Simulation summary

Ca3Pt4Al7 (C2/m) was studied in r2SCAN, where its shear modulus of elasticity equals 43 GPa and its Young's modulus E equals 114 GPa.